First-principles data

Task: estimate the DFT (r2SCAN) result for L12 YPt3 (space group Pm-3m).
Answer: relative increase in electrical resistivity with temperature at 300 K 0.35 % per K, 77 K resistivity 2.9 μΩ cm, 300 K resistivity of a 8 nm line along the most conductive of the three axes 26 μΩ cm, current-weighted average electron MFP ⟨ℓ⟩ at 300 K 11 nm, transport relaxation time τtr (Drude model, 300 K) 13 fs and κel at 300 K from the Wiedemann–Franz relation 51 W/(m·K)

Q: What does r2SCAN and r2SCAN+rVV10 give for In3AsSe3 (space group Pmn21)?
A: The static dielectric constant κ is 12.4.

Task: estimate the hybrid DFT (HSE06) result for Bi2Te2O7 (space group C2/m).
Answer: high-frequency dielectric constant 4.47, optical index n 2.11, Δn 0.357, normal-incidence reflectance below the band gap 0.128 and electronic polarisability 23.7 Å³ per formula unit

Task: estimate the DFT (r2SCAN) result for Co2FeAl (space group P4/mmm).
Answer: average on-site force constant of Co 189 N/m, average on-site force constant of Fe 207 N/m and average on-site force constant of Al 168 N/m

Task: estimate the DFT (r2SCAN) result for HfTiO4 (space group P-1) (at 300 K).
Answer: phonon thermal conductivity along the a axis 5.7 W/(m·K), κph ∥ b 6.0 W/(m·K) and κph ∥ c 4.4 W/(m·K)

Task: estimate the r2SCAN+rVV10 result for SbF3 (space group Pnma).
Answer: highest phonon frequency ω_max 586 cm⁻¹, highest longitudinal-optic mode frequency at the Brillouin zone centre 586 cm⁻¹, DOS-weighted average phonon frequency ωav 240 cm⁻¹, equivalent Debye temperature for the first phonon frequency moment 460 K, width of the largest phonon bandgap 41 cm⁻¹ and zero-point vibrational energy 44.6 meV atom⁻¹

Task: estimate the DFT (r2SCAN) result for marcasite-type OsP2 (space group Pnnm).
Answer: E_coh (SOC) 5.45 eV atom⁻¹

Q: What does r2SCAN+rVV10 give for In2ZnTe3S (space group P1) (at 600 K)?
A: The median heat-carrier MFP is 37 nm, the median vg (heat carriers) is 1.7 km s⁻¹ and the median lifetime of heat-carrying phonons is 19 ps.